Compound; Symmetry; System; Theory; Calculated band gap [eV]
C2SiTi; R3m; [0001] axis strained uniaxially by -0.8%; r2SCAN+D3(BJ)-ATM; 1.57
Al2AsGaP2; Cm; biaxially strained by +2% in the (001) plane; HSE06@PBE; 2.03